formula, symmetry, method, result
Rb2Ca2NpO6, "C2/m, monoclinic", r²SCAN+U, average Bader volume of Rb 25.6 Å^3; average Bader volume of Ca 12.2 Å^3; average Bader volume of Np 14.3 Å^3; average Bader volume of O 17.2 Å^3
C6H6CdN10O2S, "P-1, triclinic", r²SCAN+rVV10, average Bader volume of Cd 15.3 Å^3; average Bader volume of C 10.3 Å^3; average Bader volume of O 19.0 Å^3; average Bader volume of N 14.0 Å^3; average Bader volume of H 5.8 Å^3; average Bader volume of S 4.5 Å^3
Gd2AsCl2, P-3m1, r²SCAN+rVV10, average Bader volume of Gd 18.0 Å^3; average Bader volume of As 31.1 Å^3; average Bader volume of Cl 31.6 Å^3
FeRu3, "Pmmn, orthorhombic", DFT-r2SCAN, average Bader volume of Fe 10.0 Å^3; average Bader volume of Ru 14.1 Å^3